compound	symmetry	case	theory	remark	result
Mg5In4Ga	P4/mmm	neutral Mg vacancy (site 3 of 3), 40-atom cell, from the pure elements	r²SCAN	-	defect formation enthalpy ΔH_f 0.58 eV
BaMg2TeS2	Immm	-	r²SCAN	-	mean atomic volume 26.4 Å^3/atom
Cs2NbClI5	I4mm, No. 107	Te at the Cl position (Te_Cl), 1 of 4 replaced	r²SCAN	-	a 8.254 Å; unit-cell edge length c 11.39 Å; average distance from the dopant atom to the nearest neighboring atom 2.539 Å; relative change in volume per atom 0.736 %
WIr3	Pm-3m, No. 221	(111) slab, t_film = 8.9 Å	GGA-PBEsol	-	electron work function 5.44 eV
CaAg2TeSe4	Imma, No. 74	-	HSE	-	density of states within about 0.4 eV of the Fermi energy 0.218 states/eV per atom
ZrSn2Se6	P-31m, No. 162	2D sheet, 1 ML	r²SCAN	-	E_vac − E_VBM 6.43 eV
L21 Rh2NiSn	-	(110) slab, t_film = 4.3 Å	PBEsol+SOC	-	magnetization M 0.41 μB/atom
PdAuAl4	P4/mmm	(101) surface, 10.3 Å film	r2SCAN+D3(BJ)-ATM+SOC	-	electron work function 4.16 eV
MgNiO3	R-3	(0001) surface, 9.0 Å film	r2SCAN+rVV10	-	E_vac − E_VBM 8.10 eV
Mg3LuSc2N3O3	C2/m, No. 12	-	r2SCAN+rVV10	-	computed band gap 1.16 eV
gamma-Ti3O5	C2/c	-	GFN1-xTB (tight binding)	-	density of states within about 0.4 eV of the Fermi energy 1.377 states/eV per atom
HfZrAg	I4mm, No. 107	-	r2SCAN+D3(BJ)-ATM+SOC	-	density of states within about 0.2 eV of the Fermi energy 0.434 states/eV per atom; ⟨v_F⟩ 4.521 10⁵ m/s
Sc11Ti2Cu13O26	P1, No. 1	widely separated impurity pair	HSE	-	computed gap between the highest occupied and lowest unoccupied levels 2.306 eV; total spin moment per cell 2 μB; largest atomic spin magnetic moment 0.773 μB
MgPb3S2Se2	Pmm2, No. 25	neutral missing Se atom (V_Se) (site 1 of 2), 32-atom supercell, referenced to the pure elements	LDA	doubtful: it includes the strain energy of another functional's geometry	defect formation enthalpy ΔH_f 2.58 eV
rock-salt PbTe	-	Mg at the Pb position (Mg_Pb), 1 of 16 replaced	PET-OMat-S (machine-learned potential)	-	energy of substitution -0.64 eV
ilmenite-type NaMnCl3	-	neutral Cl self-interstitial (Cl_i), 30-atom supercell, referenced to the pure elements	r²SCAN	-	defect formation enthalpy ΔH_f 0.81 eV
BaScCuTe3	Cmcm	-	MACE-MPA-0 (machine-learned potential)	-	formation energy per atom -1.18 eV atom⁻¹
ScGe2TaO8	I-4, No. 82	neutral missing Ge atom (V_Ge) (site 2 of 2), 24-atom supercell, referenced to the pure elements	HSE	-	defect formation enthalpy ΔH_f 11.18 eV
TaW3Se6Te2	Pmm2	-	r2SCAN-L	doubtful: it includes the strain energy of another functional's geometry	formation energy per atom -0.50 eV atom⁻¹
InGa3Al2N6	P31m, No. 157	(10-10) slab, t_film = 9.6 Å	HSE	-	E_vac − E_VBM 6.69 eV
Hf2ZrS2Se4	-	neutral antisite S on the Se sublattice (S_Se) (next to 2 Hf and 1 Zr) in a sheet, 27-atom supercell	HISS	-	electron affinity χ 4.88 eV
Cu2InAlTe4	I-42m, No. 121	(100) slab, t_film = 9.1 Å	HSE	-	mean nearest-neighbour (NN) spacing 2.612 Å; distance between the top and bottom atomic planes of the slab 8.923 Å; minimum interatomic distance 2.536 Å
NiAl2O4	I41/amd, No. 141	Ta at the Ni position (Ta_Ni), 1 of 4 replaced	LDA	-	density of states within about 0.4 eV of the Fermi energy 0.374 states/eV per atom; degree of spin polarisation around E_F -82.22 %; total spin moment per cell 3 μB; largest atomic spin magnetic moment 1.243 μB
TiAl2	Pmmn	(010) surface, 9.4 Å film	SG4	-	computed band gap 0.00 eV